{"formula": "CaWO4", "sg": "I41/a", "case": "(114) facet", "xc": "r2SCAN meta-GGA", "surface energy [J/m²]": 0.68}
{"formula": "Ac3O4", "sg": "P-3m1", "case": "(01-12) facet", "xc": "r2SCAN meta-GGA", "surface energy [J/m²]": 0.68}
{"formula": "InAlP2", "sg": "Pna21", "case": "(210) surface", "xc": "r2SCAN meta-GGA", "surface energy [J/m²]": 0.79}
{"formula": "Pb4Pt3Sn5O24", "sg": "P2", "case": "(20-1) facet", "xc": "r²SCAN+rVV10", "surface energy [J/m²]": 1.40}